{"formula": "bismuth monochloride (BiCl)", "sg": "C2/m", "xc": "r2SCAN+D3(BJ)", "directional harmonic mean hole mass ⟨1/mh*⟩⁻¹ [m₀]": 0.329}